Task: estimate the PBEsol result for the (10-10) face of scandium nickel aluminum silicide Sc3NiAl3Si2 (P-62m, hexagonal) (d_slab = 22.7 Å).
Answer: work function φ 3.46 eV

Task: estimate the r2SCAN result for the (010) face of alpha-lithium iridate (C2/m, monoclinic) (d_slab = 4.2 Å).
Answer: density of states within about 0.2 eV of the Fermi energy 0.647 states/eV per atom

Task: estimate the HSE06+D3(BJ) result for a nanosheet of GeSeTe (P3m1, trigonal) (1-layer-thick film) (remark: doubtful).
Answer: work function φ 5.32 eV

Q: What does PBEsol give for VPd intermetallic (P4/nmm, tetragonal)?
A: The volume is 13.8 Å3/atom.

Task: estimate the r2SCAN+SOC result for the yttrium tin carbide Y2SnC (P63/mmc, hexagonal).
Answer: density of states within about 0.2 eV of the Fermi energy 0.300 states/eV per atom

Q: What does HSE06 give for the (100) face of cadmium zinc telluride Cd4ZnTe5 (I-4, tetragonal) (d_slab = 15.2 Å)?
A: The ionization potential is 5.63 eV.

Q: What does HSE06 give for the (001) face of PtSbTe (P213, cubic) (d_slab = 9.8 Å)?
A: The density of states within about 0.2 eV of the Fermi energy is 0.308 states/eV per atom.

Task: estimate the r2SCAN result for the aluminum indium arsenide Al5InAs6 (P31m, trigonal).
Answer: longitudinal wave speed cL in a polycrystal 5.579 km/s, transverse acoustic velocity vT in polycrystalline form 3.162 km/s and Debye temperature from elastic wave velocities 364.5 K

Task: estimate the PET-MAD-S 1.6 (machine-learned potential) result for HfZr6In intermetallic (P-6m2, hexagonal).
Answer: formation energy per atom -0.12 eV/atom

Task: estimate the r2SCAN+SOC result for the (110) face of TaPd intermetallic (P4/mmm, tetragonal) (d_slab = 9.8 Å).
Answer: density of states within about 0.2 eV of the Fermi energy 0.924 states/eV per atom

Task: estimate the HSEsol result for LaYPS (R3m, rhombohedral).
Answer: density of states within about 0.4 eV of the Fermi energy 0.270 states/eV per atom

Task: estimate the SevenNet-l3i5 (machine-learned potential) result for an aluminum dopant on a tin site (Al_Sn) in SnGe6Se3Te4 (Cm, monoclinic) (1 in every 4 substituted).
Answer: energy of substitution -0.11 eV

Task: estimate the HSE06 result for neutral krypton at an interstitial site (Kr_i) in strontium gallium germanide Sr2Ga2Ge (C2/m, monoclinic) (30-site supercell, all Δμ = 0 relative to the elemental phases) (remark: doubtful: it includes the strain energy of another functional's geometry).
Answer: ΔEf 3.54 eV

Task: estimate the PBEsol result for the (11-20) surface of MgYPt4Al2 (R-3m) (10.7 Å film).
Answer: work function φ 4.39 eV

Task: estimate the r2SCAN result for the molybdenum gallium oxide MoGaO4 (I41md, tetragonal).
Answer: formation energy per atom -2.07 eV/atom

Q: What does PBEsol give for the (010) face of TiSi2-type titanium digermanide (d_slab = 10.7 Å)?
A: The density of states within about 0.2 eV of the Fermi energy is 0.533 states/eV per atom.

Q: What does r2SCAN+D3(BJ)-ATM give for the (001) face of Mg2PdSn2 intermetallic (I41/amd, tetragonal) (d_slab = 19.6 Å)?
A: The calculated electronic band gap is 0.00 eV.

Task: estimate the r2SCAN result for the (11-20) face of InBSb2 (P3m1, trigonal) (d_slab = 8.1 Å).
Answer: ionization potential 4.62 eV

Task: estimate the PET-OMat-S (machine-learned potential) result for the gallium aluminum antimonide GaAl2Sb3 (Cc, monoclinic).
Answer: volume 30.2 Å3/atom

Q: What does PBEsol give for Al3PAs2 (Cmc21, orthorhombic) (remark: without LO-TO splitting)?
A: The ω_max(Γ) is 421 cm^-1.

Task: estimate the r2SCAN+SOC result for Zn substituting for Au in LaYAuSi3 (Fmmm) (1 in 4).
Answer: density of states within about 0.4 eV of the Fermi energy 0.330 states/eV per atom

Task: estimate the PBEsol result for a neutral silicon-site vacancy (v_Si) (next to 5 Si, 1 V and 4 W) in vanadium tungsten silicide VW4Si10 (Fmmm, orthorhombic) (periodic cell with 45 atoms).
Answer: density of states within about 0.4 eV of the Fermi energy 0.335 states/eV per atom

Task: estimate the vdW-DF-cx result for the (11-20) face of rubidium thallium iodide RbTlI2 (R3m, rhombohedral) (d_slab = 14.7 Å).
Answer: calculated electronic band gap 2.88 eV

Task: estimate the HSE06 result for Cd2SnSeS3 (P1).
Answer: volume 27.0 Å3/atom